Simulation summary

## wurtzite aluminum nitride, palladium dopant on an aluminum site (Pd_Al), charge +2, spin 1/2, about Cs symmetry, nucleus: N with 3 Al at 1.94 to 1.96 Å and 1 Pd at 1.96 Å, 1.96 Å from the atom with the most spin
r2SCAN on HSE06 geometries results
¹⁴N quadrupole coupling constant e²qQ/h: 5.54 MHz
Voronoi spin population of the atom: 0.055 electrons